DFT results

DFT (PBEsol) predicts that a neutral missing oxygen atom (V$_\text{O}$) (site 7 of 8) in ordered Zr$_{0.25}$Ti$_{0.75}$O$_2$ [#8] (36-atom host supercell) has a calculated largest gap near E$_F$ of 2.236 eV and a calculated energy separation between the highest filled and lowest empty states of 0.000 eV.
DFT (PBEsol) gives a (11$\bar{2}$0)-oriented surface of ordered Sc$_{0.5}$Ga$_{0.5}$N [#156] (6.7 Å thick layer) a calculated minimum direct band gap of 2.073 eV.
r2SCAN meta-GGA predicts that Ti2ZrTaGe4Si4 [C222, No. 21] has a density ρ of 6.834 g/cm3, a mean NN distance of 2.595 angstrom, a lattice parameter a of 8.572 angstrom, a cell length b of 8.760 angstrom, a length of lattice vector c of 4.988 angstrom and an average distance d$_{avg}$ from Ta to the 10 nearest atoms of 2.753 angstrom.
DFT-LDA predicts that a gold substitutional on cadmium (Au$_\text{Cd}$) in PbCdTe$_2$ [#160] (site fraction 1/7) (remark: doubtful: it includes the strain energy of another functional's geometry) has a substitution energy E$_{sub}$ of 0.88 eV.
DFT-LDA gives a 2D sheet of GeSSe [#156] (1-layer-thick film) a cleavage energy of 0.21 J m⁻².
r2SCAN meta-GGA predicts that a (110)-oriented surface of chalcopyrite CuGaSe$_2$ (9.8 Å thick layer) has an electron affinity of 3.95 eV. As measured, CuGaSe2 (I-42d) has an electron affinity of 4 eV.
DFT-LDA gives a sheet of LiBiCl4 [C2/m] (1 layer) a cleavage energy of 0.22 J m⁻².
PBE+rVV10L predicts that a neutral missing chlorine atom (V$_\text{Cl}$) in monoclinic KO$_3$Cl (40-atom cell, μ$_i$ = μ$_i$(pure element)) (remark: doubtful: it includes the strain energy of another functional's geometry) has an E$_{form}$ of 1.43 eV.
DFT (PBEsol) predicts that TiVO$_4$ [#119] has a magnetic moment of 0.16 μB per atom.
DFT (PBE) gives a 2D sheet of Mo$_3$S$_4$Te$_2$ [#8] (1-layer-thick film) (remark: doubtful) an ionization potential (IP) of 4.72 eV.
PBE+D3(BJ) predicts that Y$_2$BNBr$_2$ [#8] has a volume of 21.5 Å³ per atom.
DFT-LDA gives a sheet of HfPtSe4 [C2/m] (1 layer) an electron affinity of 4.92 eV.
DFT (PBE) gives a gallium substitutional on aluminum (Ga$_\text{Al}$) (4-fold site) in Al$_2$NP [#160] (site fraction 1/26) a lattice parameter a of 3.480 angstrom, a length of lattice vector c of 17.52 angstrom, a mean distance between the dopant and the closest atom of 2.011 angstrom and a change in average atomic volume of 0.089 %.
DFT (PBEsol) gives a bismuth substitutional on strontium (Bi$_\text{Sr}$) (14-fold site) in anti-Ruddlesden-Popper Sr$_4$Sb$_2$O [#139] (12.5% Bi substitution) a lattice parameter a of 4.910 angstrom, a length of lattice vector c of 17.12 angstrom, an avg. dopant–NN distance (2 neighbors) of 2.445 angstrom and a change in average atomic volume of -1.073 %.
r2SCAN+D3(BJ)-ATM gives ordered Mg$_{0.2}$Zn$_{0.8}$S [#44] a formation energy of -1.16 eV per atom.
PW91 gives a slab model of the (111) surface of W (about 7 Å thick, with tantalum in place of the outermost tungsten) a calculated bandgap energy of 0.00 eV.